Computed values

tetragonal ZnBeSi$_2$As$_4$ [I-4, No. 82] by r2SCAN meta-GGA => density 4.43 g/cm³, energy above competing phases 10 meV/atom, cohesive energy 3.54 eV/atom
tetragonal Sc$_2$BaO$_2$(105) surface [I4/mmm, No. 139] by r²SCAN+rVV10 (remark: perhaps lowered by a distortion) => surface energy 0.79 J/m²
orthorhombic AlIrSc(110) surface [Pnma, No. 62] by r2SCAN meta-GGA => work function 4.04 eV
monoclinic TiMgLa$_2$O$_6$ [P2$_1$/c, No. 14] by r²SCAN+U => static dielectric constant 31.0; vs measured: static permittivity = 29 (ceramic, microwave frequency)
monoclinic Ga$_7$BSe$_{20}$(10-1) surface [Cm, No. 8] by r²SCAN+rVV10 (remark: may be polar) => surface energy 0.25 J/m²
cubic InNi$_7$Si$_{16}$ [Fm-3m, No. 225] by r2SCAN meta-GGA => bulk modulus 139 GPa
monoclinic Ni$_3$ScAs$_2$ [C2/m, No. 12], C interstitial (C$_{\mathrm{i}}$) by r2SCAN meta-GGA => binding energy of one added C atom -1.90 eV, volume that one added C atom takes up 9.8 Å³, change of the cell's net moment with one C atom added 0.00 μB
orthorhombic Tl$_3$AsSe$_4$ [Pnma, No. 62] by r2SCAN meta-GGA => electronic permittivity by r2SCAN 9.13
tetragonal AgCu$_4$ [I4/m, No. 87] by r2SCAN meta-GGA => magnetic moment 0.00 μB per atom
orthorhombic SnZnF$_4$ [Pnna, No. 52] by r²SCAN+rVV10 => volume 13.5 Å³ per atom
hexagonal AlHf$_4$C$_2$N [P6$_3$/mmc, No. 194], neutral vacant N site (Va$_{\mathrm{N}}$), N-rich conditions by r2SCAN meta-GGA => formation energy 3.47 eV
orthorhombic CuGeAsSe [Pca2$_1$, No. 29], carriers: holes by HSE06 with spin-orbit coupling where it matters, at 300 K => density-of-states mass of the holes in HSE06 0.41 mₑ
tetragonal Pd$_7$ScAs$_2$ [I4/mmm, No. 139] by r2SCAN meta-GGA => formation energy -0.60 eV per atom
cubic Cr$_4$GaAgS$_8$ [F-43m, No. 216] by r²SCAN, with faces that a learned potential relaxed and DFT didn't => formation energy of a 5 nm particle, from slabs that a learned potential relaxed and DFT didn't -0.830 eV per atom
D022-Ga$_3$Ti [I4/mmm, No. 139] by r2SCAN meta-GGA => shear modulus 84 GPa, Young's modulus 202 GPa
alpha-Ta$_2$C [P-3m1, No. 164] by rev-vdW-DF2 => formation energy -0.64 eV per atom; vs measured: formation enthalpy = -47.2 kcal/mol (298 K)
orthorhombic Zn$_2$Au$_{10}$Sr(012) surface [Fmmm, No. 69] by r2SCAN meta-GGA => surface energy 0.89 J/m²
orthorhombic Ga$_9$Rh$_2$Sc$_3$ [Immm, No. 71] by r2SCAN meta-GGA => density 7.02 g/cm³, energy above competing phases 20 meV/atom, cohesive energy 4.13 eV/atom, states at Fermi level 0.31 per eV per atom
tetragonal TaGdGe [P4/nmm, No. 129] by r2SCAN meta-GGA => largest atomic moment 7.27 μB, magnetisation 1.40 T, size of the spin polarisation at Fermi level 38 %, lead of parallel spins over the best other order 14 meV per magnetic atom
hexagonal In$_2$Pt$_3$(0001) surface [P6$_3$/mmc, No. 194] by RPBE => adsorption energy of H by RPBE -0.40 eV, adsorption energy of CH3 by RPBE 1.29 eV, adsorption energy of H less that of CH3 by RPBE -1.68 eV
CaMn2O4 [Pbcm] by HSE06 hybrid DFT => formation energy -2.30 eV per atom
SiAsS [P-1] by r2SCAN meta-GGA => formation energy -0.37 eV per atom
trigonal Bi$_2$Mg$_2$Ca [P-3m1, No. 164] by r²SCAN+rVV10 => density 5.68 g/cm³, energy above competing phases -94 meV/atom, cohesive energy 2.88 eV/atom; vs measured: density = 5.8 g/cm³ (Al2CaSi2 type, direct density measurement)
orthorhombic CdCu$_2$SiSe$_4$ [Pmn2$_1$, No. 31] by HSE06 hybrid DFT => calculated least direct gap 1.57 eV